When Hf on Ir's site at the 1/2⟨110⟩ 60° dislocation in Ir (Fm-3m) (Burgers vector 1/2⟨110⟩, line along ⟨110⟩, glide plane (111), one defect per 8.1 Å of line) is calculated with PBEsol (remark: the same calculation in r2SCAN missed its lab check in other metals), the segregation energy to the dislocation, sign chosen so that positive means attraction is 0.97 eV.

When the reaction Cl* + H* → HCl(g) (recombinative desorption) with one atom from each of two neighbouring top atoms that aren't dimerised (GeH-Cl and GeH-H) on Ge(001)-2×1:H (otherwise fully H-covered) at −3.0% in-plane strain (A = 2.41 nm² per surface cell) is calculated with RPBE//r²SCAN+rVV10 (remark: r2SCAN+rVV10 missed its lab check on barriers; a lower path may exist), the activation energy is 1.62 eV and the reverse activation barrier measured from the adsorbed final state is 1.49 eV.

We ran PBEsol on the band of the bend of SiH bonded to three Si (mixed with the rock of BH2 bonded to Ge and Si; the lower in wavenumber of 2 such; one mode per cell) at the reacting site after the step BH3(g) + H* → BH2* + H2(g) (at a surface Ge atom next to Si) on Si(001)-(2×1) surface covered with adsorbed hydrogen (in-plane cell area of 2.4 nm²) (remark: not checked against measurements; the product may have lower forms; rough, from few k-points) and found that its infrared band strength per cell, summed over the two in-plane axes is 67 km/mol.

We ran detailed balance with unit sticking on RPBE//rev-vdW-DF2 on CH₃CCH adsorbed on tetragonal MoSi₂(110) with mixed Mo/Si termination (remark: the same calculation in rev-vdW-DF2 missed its lab check on binding energies) and found that its log10 k_des (s⁻¹) at 200 °C is -3.1, its log10 k_des (s⁻¹) at 300 °C is 0.6 and its log10 k_des (s⁻¹) at 400 °C is 3.1.

When a Zn atom (bonded to 4 O; 3.70 Å from the defect) at an O vacancy holding two H (charge +2; as one H on metal and a hydroxyl; the missing O was bonded to 2 In and 1 Zn; nearest metals In at 2.0 Å, Zn at 2.5 Å, Zn at 2.8 Å, Zn at 3.7 Å and Ga at 4.0 Å) in InGaZnO₄ in a low-density amorphous state at 4.75 g/cm³ is calculated with r²SCAN (remark: not checked against measurements; a learned potential made the glass; includes a lasting rearrangement of the glass; without the cell's charged background, about 0.2 eV higher per unit of positive charge; with the core hole its sign may differ), the initial-state ΔBE(Zn 1s) vs. the Zn mean in the defect-free film is 0.17 eV and the initial-state Zn 1s core-level shift (CLS) from the same atom's binding energy in the pristine structure is 0.09 eV.

We ran transition-state theory on ωB97M-V//PBE0-D3(BJ) on the gas-phase reaction Ir(Me-amd)3 + H2O → Ir(OH)(Me-amd)2 + HMe-amd (Me-amd: N,N'-dimethylacetamidinato) (remark: not checked against measurements; the saddle lies below the separated products; the barrier from the reactants' complex may be much higher) and found that its log10(k_obs/s⁻¹) under pseudo-first-order conditions, 100 Pa co-reactant, 200 °C is -5.4, its log10(k_obs/s⁻¹) under pseudo-first-order conditions, 100 Pa co-reactant, 300 °C is -4.3 and its log10(k_obs/s⁻¹) under pseudo-first-order conditions, 100 Pa co-reactant, 400 °C is -3.4.

When silicon-site indium in beta-silicon nitride (charge state -3, off-site In (interstitial–vacancy-like), free-carrier scattering neglected, defect concentration 1×10²⁰ cm⁻³) is calculated with PBEsol (partly with r²SCAN force constants) + T-matrix and Boltzmann transport (remark: the same calculation in r2SCAN missed its lab check on dopants that give free carriers; the defect's scattering is probably a little low; this method makes the pure crystal's conductivity far too high), the κ_lat perpendicular to c at 300 K is 41.0 W/m-K and the lattice thermal conductivity along the c axis at 300 K is 67.1 W/m-K.

When the reaction Hf(NMe2)4 → HfC8H24N4(H)* (in which the surface's O-H bond parts, with what it took from the surface in brackets; Hf(NMe2)4 = tetrakis(dimethylamido)hafnium) at a full inhibitor layer of aniline (bound by aniline + OH* → C6H6N* + H2O; 4.2 per nm²), less one molecule per cell, on a-HfO₂ (6.7 OH/nm²) (A = 1.19 nm² per cell) is calculated with r²SCAN+rVV10 (remark: not checked against measurements; from a constrained structure, not a true saddle; one patch of a glass that a learned potential made), the saddle-point energy relative to the isolated reactants is -0.92 eV, the activation energy E_a referenced to the adsorbed state is 0.01 eV and the ΔE‡ shift of the TS level by the inhibitor (inhibited − uninhibited, best site on each) is 1.53 eV.

We ran RPBE//rev-vdW-DF2 on the reaction Mo(NH3)I* → Mo(NH2)I* + H* on Mo/N-terminated β-Mo2N(001) and found that its activation energy from the adsorbed reactant is 0.96 eV.

We ran r²SCAN on an In atom (bonded to 5 O; 3.22 Å from the defect) at an O vacancy (charge 0; the missing O was bonded to 2 In and 2 Zn; nearest metals Zn at 1.7 Å, In at 2.0 Å, Zn at 2.3 Å, In at 2.5 Å and In at 3.2 Å) in amorphous indium gallium zinc oxide with an atomic ratio of In:Ga:Zn = 3:1:2 (remark: such values missed their lab check, which had only other elements; a learned potential made the glass; it may ionize in a larger cell) and found that its ¹¹⁵In NQCC (C_Q) is -307 MHz and its quadrupole asymmetry parameter η is 0.54.

When a silicon-on-carbon antisite defect next to a missing carbon atom in 4H-silicon carbide (P6₃mc) (4H polytype, charge -1, spin 1/2, on the quasi-cubic site of C and the quasi-cubic site of C, about C1 symmetry, nucleus: Si with 3 C at 1.90 to 1.97 Å, with the most spin) is calculated with HSE06 (remark: the isotropic part lacks core polarization), the eigenvalue of A(²⁹Si) closest to zero is -358 MHz, the ²⁹Si hyperfine parameter A_2 (principal values ordered by magnitude) is -364 MHz and the largest-magnitude principal component of A(²⁹Si) is -451 MHz.

We ran harmonic transition-state theory on RPBE//rev-vdW-DF2 on CH₃CH* → CH₂CH* + H* on Rh(211) and found that its log10(k_f/s⁻¹) at 200 °C is 8.6, its log10(k_f/s⁻¹) at 300 °C is 9.3, its log10(k_f/s⁻¹) at 400 °C is 9.8 and its log10 of the backward rate constant in site⁻¹ s⁻¹ at 300 °C and unit coverages is 8.0.

When one CO molecule in amorphous organosilicate dielectric (SiCOH) containing one -CH3 group per silicon atom (simulated as Si₂₂C₂₂O₃₃H₆₆) is calculated with PBE0-D3(BJ) on r²SCAN+rVV10 geometries (remark: not checked against measurements; the glass is a bond-switching model; may be too low, as a cell with no path isn't counted; in some cells a lower path may be missing, or the top is approximate, as no saddle converged, or what the saddle joins is unconfirmed), the median permeation barrier over 4 cells (highest point on the lowest-barrier path through the glass, relative to the free gas) is 0.16 eV and the median diffusion activation energy E_D (4 cells, maximum along the most favourable pathway through the glass, measured from the most stable site) is 0.40 eV.

When model 2 of the a-SiO₂/a-InGaZnO₄ interface with a nearby O vacancy and added H (6.4 Å from interface 2 on the amorphous InGaZnO₄ side) is calculated with r²SCAN (remark: one site in one model; one charge is only metastable; the glass itself may hold the carrier; the passivant doesn't stay bonded at the defect; includes a wider rearrangement of the stack; the same calculation in HSE06 missed its lab check), the E(+3/+1) − E_V, with E_V of amorphous InGaZnO₄ is 2.02 eV.

When the etch step (*O)3SiH + HF(g) → (*O)3SiF + H2(g) (HF replacing H) on α-cristobalite SiO2(101) with 4.9 Si-H per nm² (simulation cell of 1.63 nm²) is calculated with HSE06-D3(BJ)//r²SCAN+rVV10 with a CCSD(T) cluster correction (remark: r2SCAN+rVV10 missed its lab check on barriers), the forward barrier from the adsorbed state is 1.74 eV, the ΔE_TS vs. isolated reactants is 1.51 eV and the E(TS) − E(adsorbed products) is 3.02 eV.

When H⁻ production by DEA to gas-phase GeHF₂Cl with GeF₂Cl as the neutral fragment is calculated with PBE0-D3(BJ)//ωB97X-D3(BJ) (remark: not checked against measurements), the 0 K thermochemical limit for the reaction is 2.77 eV.

When antipolar o-Hf₀.₅Zr₀.₅O₂ (Pbca) with 6.25% La cation substitution compensated by 1.56% vacancies on the O sublattice (lattice-matched to the polar phase's (001) plane under +1% biaxial strain, own minimum-energy orientation, cation disorder from a single Hf₁₅Zr₁₅La₂O₆₃ SQS) is calculated with LDA (remark: not checked against measurements), the total energy relative to the ferroelectric orthorhombic (Pca2_1) film is -13.8 meV per formula unit.

When an unsupported 6-cation-layer ZrO₂ (100) slab cleaved from the antipolar Pbca phase (planes indexed using lattice constants 10.1, 5.3, 5.1 Å, after adsorption of 1 HF on each face of the 27 Å² cell) is calculated with r²SCAN+rVV10 (remark: not checked against measurements), the surface stress along the 5.08 Å cell edge (tensile positive) is -2.72 N/m, the surface stress in the in-plane direction orthogonal to the 5.08 Å edge of the surface cell (positive values tensile) is 0.15 N/m and the magnitude of the surface stress f_xy (x along the 5.08 Å cell edge) is 0.03 N/m.

When a Si dangling bond (backed by one Ge, one O and one Si) near the interface of HfO₂/SiO₂ on Si₀.₇₅Ge₀.₂₅(001) strained to Si (0.6 Å into the Si0.75Ge0.25 from interface 1, the upper (001) face of Si0.75Ge0.25 against SiO2, total charge 0, reaction: Si-H → bare Si + H on a nearby anion) is calculated with RPBE + transition-state theory with a kT/h prefactor (remark: one path at one site in one model; the same calculation in HSE06 missed its lab check), the order of magnitude, log10(k/s⁻¹), of the forward rate with zero-point vibrational energy correction at 125 °C is -26.9 and the order of magnitude, log10(k/s⁻¹), of the forward rate with zero-point vibrational energy correction at 400 °C is -10.4.

When an In atom (neighbours O at 2.13, 2.17, 2.17, 2.21, 2.21 and 2.24 Å; nearest metal Zn at 3.13 Å; 4.57 Å from the defect) at interstitial H (charge 0; as H on metal; nearest metals Zn at 1.7 Å, In at 2.3 Å, Zn at 2.4 Å, Zn at 2.6 Å and In at 3.2 Å) in indium zinc oxide (amorphous, 2 In per 1 Zn) is calculated with r²SCAN (remark: a learned potential made the glass; the structure isn't a minimum in HSE06; this method's Ga and In couplings were 30 to 70% too small in two measured radicals; the isotropic part lacks core polarization; this form is never the stable one in HSE06), the isotropic hyperfine interaction with the indium-115 nucleus is -35.2 MHz, the smallest-magnitude principal value of the ¹¹⁵In hyperfine tensor is -27.6 MHz, the second-strongest principal hyperfine coupling to the indium-115 nucleus is -38.5 MHz and the principal ¹¹⁵In hyperfine coupling constant of greatest magnitude is -39.4 MHz.

We ran transition-state theory on r²SCAN+rVV10 on the reaction MoO2Cl2 → MoOCl2* + O* at a full inhibitor layer of methanesulfonic acid (bound by MeSO3H → CH3SO3* + ½ H2; 5.9 per nm²) on bare Mo(110) slab (1.54 nm² periodic slab, gas held at 10 Pa) (remark: not checked against measurements; an inhibitor lifts off the surface, over an unknown barrier; from a constrained structure, not a true saddle; includes a rearrangement of the surface; the inhibitors move aside, over an unknown barrier; the product can fall back, so it assumes a further step that takes 1 s; the top may be a constrained point on the way into the layer; with estimated vibrations) and found that its log10(net TOF / s⁻¹) at 250 °C, without competing reactions is -5.2, its log10(net TOF / s⁻¹) at 400 °C, without competing reactions is -6.9 and its log10(net TOF / s⁻¹) at 550 °C, without competing reactions is -8.2.

We ran PBEsol on rescaled r²SCAN geometries on W (Im-3m) (remark: not checked against measurements) and found that its area-normalized bulk ballistic conductance G_bal/A along [111] at 300 K is 0.953 ×10¹⁵ S/m².

When an In atom (bonded to 5 O at 2.05 to 2.32 Å; 6.9 Å into the amorphous InGaZnO4 from the interface) in a stack of amorphous Al2O3 on amorphous InGaZnO4 is calculated with r²SCAN ΔSCF on HSE06 geometries (remark: atoms' shifts narrowly missed their lab check; one small model of the interface), the In 3d CLS vs. mean BE inside a-InGaZnO₄ is -0.03 eV.

We ran PBE0-D3(BJ)//ωB97X-D3(BJ) on the gas-phase dissociative electron attachment e⁻ + AlMe2(iPr) → AlMe(iPr) + CH3⁻ (remark: not checked against measurements) and found that its 0 K thermochemical limit for the reaction is 3.44 eV.